First-principles data

Calculations on the reaction O-H* + HfCl4 → O-HfCl3* + HCl on non-crystalline TiO2 with 4.1 surface OH groups per square nanometer (at a gas pressure of 10 Pa, in a 1.46 nm² simulation cell) with transition-state theory on optB88-vdW//r2SCAN+rVV10 (remark: not checked against measurements; one patch of a glass that a learned potential made; with estimated vibrations) yield an activation energy from the local Arrhenius slope for gaseous product desorption at 250 °C of 0.51 eV and a log10 of the desorption rate constant of the gaseous product in s⁻¹ at 250 °C of 10.9. With transition-state theory on ωB97M-V//r2SCAN+rVV10, we obtain for the reaction [C4H10O3P]* + Ru(tmm)(CO)3 → [C4H10O3P]Ru(tmm)(CO)2* + CO (Ru(tmm)(CO)3 = tricarbonyl(trimethylenemethane)ruthenium) at a full inhibitor layer of butylphosphonic acid (bound by BuPO3H2 + OH* → PC4H10O3* + H2O; 3.4 per nm²) on non-crystalline SiO2 with 4.1 surface OH groups per square nanometer (at a gas pressure of 10 Pa, in a 1.45 nm² simulation cell) (remark: not checked against measurements; one patch of a glass that a learned potential made; the slab has a lower form; with estimated vibrations) an activation energy from the local Arrhenius slope for gaseous product desorption at 250 °C of 0.35 eV and a log10 of the desorption rate constant of the gaseous product in s⁻¹ at 250 °C of 11.8. With transition-state theory on r2SCAN+rVV10, we obtain for the reaction O-H* + MoO2Cl2 → O-MoO2Cl* + HCl at a full inhibitor layer of aniline (bound by aniline + OH* → C6H6N* + H2O; 2.7 per nm²), less one molecule per cell, on amorphous MoO3 with 4.1 OH per nm² (a model of molybdenum's native oxide) (1.46 nm² cell, gas at 10 Pa) (remark: not checked against measurements; a structure isn't fully relaxed; one patch of a glass that a learned potential made; with estimated vibrations) an activation energy from the local Arrhenius slope for gaseous product desorption at 400 °C of 0.40 eV, a log10 of the pre-exponential factor for product desorption in s⁻¹ at 400 °C of 16.0 and a log10 of the desorption rate constant of the gaseous product in s⁻¹ at 400 °C of 13.0. Calculations on the reaction Ru(C6H6)(chd) → C12H13Ru* + H* (by C-H scission, and then H2O leaves to the gas, taking the surface's OH with it; Ru(C6H6)(chd) = (benzene)(1,3-cyclohexadiene)ruthenium) on Cu2O(100) with 5.6 bridging OH/nm² (model of native copper oxide) (at a gas pressure of 10 Pa, in a 1.43 nm² simulation cell) with transition-state theory on r2SCAN+rVV10 (remark: not checked against measurements) yield an activation energy from the local Arrhenius slope for gaseous product desorption at 250 °C of 0.61 eV, a log10 of the pre-exponential factor for product desorption in s⁻¹ at 250 °C of 15.6 and a log10 of the desorption rate constant of the gaseous product in s⁻¹ at 250 °C of 9.7. With transition-state theory on rev-vdW-DF2//r2SCAN+rVV10, we obtain for the reaction C3H9OSi* + H* → C3H10OSi at a full inhibitor layer of (dimethylamino)trimethylsilane (bound by SiMe3(NMe2) + H* → SiC3H9* + C2H7N; 3.4 per nm²) on non-crystalline InGaZnO4 with 6.9 surface OH groups per square nanometer (in-plane cell area 1.16 nm²) (remark: r2SCAN+rVV10 missed its lab check on layers' densities and losses; one patch of a glass that a learned potential made; the slab has a lower form) an activation energy from the local Arrhenius slope for gaseous product desorption at 250 °C of 1.19 eV and a log10 of the desorption rate constant of the gaseous product in s⁻¹ at 250 °C of 6.5. Calculations on the reaction C5H9O2* + H* → tBuCOOH at a full inhibitor layer of pivalic acid (bound by tBuCOOH + NH2* → C5H9O2* + NH3; 3.4 per nm²) on NH2/NH-terminated amorphous Si3N4 (4.3 NH2/nm², 4.3 NH/nm²) (in-plane cell area 1.16 nm²) with transition-state theory on r2SCAN+rVV10 (remark: this method missed its lab check on layers' densities and losses; its edge-sharing tetrahedra may be unusually reactive; one patch of a glass that a learned potential made; the slab has a lower form) yield an activation energy from the local Arrhenius slope for gaseous product desorption at 250 °C of 2.16 eV, a log10 of the pre-exponential factor for product desorption in s⁻¹ at 250 °C of 19.5 and a log10 of the desorption rate constant of the gaseous product in s⁻¹ at 250 °C of -1.3. Calculations on the reaction Ru(EtCp)2 → C14H17Ru* + H* (by C-H scission, and then H2O leaves to the gas; Ru(EtCp)2 = bis(ethylcyclopentadienyl)ruthenium) at a full inhibitor layer of acetylacetone (enol) (bound by Hacac + OH* → C5H7O2* + H2O; 2.8 per nm²), less one molecule per cell, on wz-CoO(0001) with 5.7 bridging OH nm⁻², as a model of the native oxide on cobalt (at a gas pressure of 10 Pa, in a 1.40 nm² simulation cell) with transition-state theory on rev-vdW-DF2//r2SCAN+rVV10 (remark: not checked against measurements; this method nearly closes the oxide's gap; with estimated vibrations) yield an activation energy from the local Arrhenius slope for gaseous product desorption at 250 °C of 0.60 eV and a log10 of the desorption rate constant of the gaseous product in s⁻¹ at 250 °C of 11.3. Calculations on the reaction O-H* + Si(nPr)(OMe)3 → O-Si(nPr)(OMe)2* + MeOH (Si(nPr)(OMe)3 = trimethoxy(propyl)silane) on non-crystalline Ta2O5 with 4.7 surface OH groups per square nanometer (at a gas pressure of 10 Pa, in a 1.27 nm² simulation cell) with transition-state theory on r2SCAN+rVV10 (remark: not checked against measurements; one patch of a glass that a learned potential made; other bonds change too; the slab has a lower form) yield an activation energy from the local Arrhenius slope for gaseous product desorption at 250 °C of 0.71 eV, a log10 of the pre-exponential factor for product desorption in s⁻¹ at 250 °C of 16.1 and a log10 of the desorption rate constant of the gaseous product in s⁻¹ at 250 °C of 9.3. With transition-state theory on r2SCAN+rVV10, we obtain for the reaction Ru(tmm)(CO)3 → Ru(tmm)(CO)2* + CO (Ru(tmm)(CO)3 = tricarbonyl(trimethylenemethane)ruthenium) at a full inhibitor layer of bis(dimethylamino)dimethylsilane (bound by SiMe2(NMe2)2 + H* → SiC4H12N* + C2H7N; 1.8 per nm²), less one molecule per cell, on amorphous Al2O3 with 7.2 OH per nm² (1.11 nm² cell, gas at 10 Pa) (remark: not checked against measurements; one patch of a glass that a learned potential made; the slab has a lower form; with estimated vibrations) an activation energy from the local Arrhenius slope for gaseous product desorption at 250 °C of 0.26 eV, a log10 of the pre-exponential factor for product desorption in s⁻¹ at 250 °C of 14.5 and a log10 of the desorption rate constant of the gaseous product in s⁻¹ at 250 °C of 12.1. Calculations on the reaction O-H* + HfCl4 → O-HfCl3* + HCl on hydroxyl-covered (-111) face of monoclinic-phase HfO2 with 2.3 singly coordinated and 2.3 bridging OH species per nm² (at a gas pressure of 10 Pa, in a 1.31 nm² simulation cell) with transition-state theory on ωB97M-V//r2SCAN+rVV10 (remark: not checked against measurements; with estimated vibrations) yield an activation energy from the local Arrhenius slope for gaseous product desorption at 250 °C of 0.59 eV and a log10 of the desorption rate constant of the gaseous product in s⁻¹ at 250 °C of 10.7. With transition-state theory on HSE06-D3(BJ)//r2SCAN+rVV10, we obtain for the reaction Mo(CO)6 → Mo(CO)5* + CO on 4H-SiC(0001), with one H on each top Si atom (0.98 nm² cell, gas at 10 Pa) (remark: not checked against measurements; on the hexagonally stacked one of this polytype's two terraces) an activation energy from the local Arrhenius slope for gaseous product desorption at 250 °C of 0.10 eV and a log10 of the desorption rate constant of the gaseous product in s⁻¹ at 250 °C of 12.6. Calculations on the reaction [C4H9S]* + MoO2Cl2 → Cl* + [C4H9S]MoO2Cl at a full inhibitor layer of butanethiol (bound by BuSH → C4H9S* + ½ H2; 6.1 per nm²), less one molecule per cell, on bare copper(111) (at a gas pressure of 10 Pa, in a 1.48 nm² simulation cell) with transition-state theory on r2SCAN+rVV10 (remark: not checked against measurements; with estimated vibrations) yield an activation energy from the local Arrhenius slope for gaseous product desorption at 400 °C of 1.32 eV, a log10 of the pre-exponential factor for product desorption in s⁻¹ at 400 °C of 18.2 and a log10 of the desorption rate constant of the gaseous product in s⁻¹ at 400 °C of 8.3. Calculations on the reaction OH* + BuSH → SBu* + H2O (BuSH = butanethiol) on hydroxylated w-ZnO(0001) with 5.6 bridging OH nm⁻² (at a gas pressure of 10 Pa, in a 1.08 nm² simulation cell) with transition-state theory on r2SCAN+rVV10 (remark: not checked against measurements; an upper limit; the polar slab has an unscreened field; with estimated vibrations) yield an activation energy from the local Arrhenius slope for gaseous product desorption at 250 °C of 1.11 eV, a log10 of the pre-exponential factor for product desorption in s⁻¹ at 250 °C of 15.8 and a log10 of the desorption rate constant of the gaseous product in s⁻¹ at 250 °C of 5.1. Calculations on the reaction [C4H11O3P]* + Ru(tmm)(CO)3 → [C4H11O3P]Ru(tmm)(CO)2* + CO (Ru(tmm)(CO)3 = tricarbonyl(trimethylenemethane)ruthenium) at a full inhibitor layer of butylphosphonic acid (bound by BuPO3H2 + OH* → PC4H10O3* + H2O; 4.5 per nm²), less one molecule per cell, on monoclinic ZrO2(-111), hydroxylated (4.5 bridging OH per nm²) (at a gas pressure of 10 Pa, in a 1.33 nm² simulation cell) with transition-state theory on rev-vdW-DF2//r2SCAN+rVV10 (remark: not checked against measurements; the reference layer relaxed to a lower form; with estimated vibrations) yield an activation energy from the local Arrhenius slope for gaseous product desorption at 250 °C of 0.20 eV and a log10 of the desorption rate constant of the gaseous product in s⁻¹ at 250 °C of 10.1. With transition-state theory on r2SCAN+rVV10, we obtain for the reaction N-H* + SiMe2(NMe2)2 → N-SiMe2(NMe2)* + HNMe2 (SiMe2(NMe2)2 = bis(dimethylamino)dimethylsilane) on AlN(0001) with a mixed 3:1 NH2:NH3 termination, one group on every top Al atom (at a gas pressure of 10 Pa, in a 1.00 nm² simulation cell) (remark: not checked against measurements; includes a surface proton's move; the polar slab has an unscreened field) an activation energy from the local Arrhenius slope for gaseous product desorption at 250 °C of 0.40 eV, a log10 of the pre-exponential factor for product desorption in s⁻¹ at 250 °C of 15.9 and a log10 of the desorption rate constant of the gaseous product in s⁻¹ at 250 °C of 12.0. With transition-state theory on optB88-vdW//r2SCAN+rVV10, we obtain for the reaction N-H* + HfCl4 → N-HfCl3* + HCl on TiN(111) capped with a complete NH layer in place of the next N layer (at a gas pressure of 10 Pa, in a 0.93 nm² simulation cell) (remark: not checked against measurements) an activation energy from the local Arrhenius slope for gaseous product desorption at 250 °C of 0.38 eV and a log10 of the desorption rate constant of the gaseous product in s⁻¹ at 250 °C of 10.7.